GGA-PBEsol predicts that NiPtMn [P3m1, trigonal] (remark: not the ground state; doubtful) has a DOS within ~0.2 eV of EF of 1.186 states/eV per atom.
GGA-PBE gives silica [Fddd, orthorhombic] (+1% strain applied along the [100] axis) a mh* (harmonic average over directions) of 2.323 m_e, an E(ε) − E(0) of 0.521 meV/atom and a uniaxial tensile stress (negative in compression) of 1.084 GPa.
GGA-PBE predicts that ZnSiN2 [R-3m] has an electron effective mass of 0.42 m_e.
GGA-PBEsol gives WTa₂HfC₄ [R3m, rhombohedral] a ρ_calc of 14.53 g/cm³, an average nearest-neighbor distance of 2.215 Å, an a of 3.149 Å, a lattice parameter c of 30.83 Å and an average of the 6 shortest interatomic distances from the W site of 2.191 Å.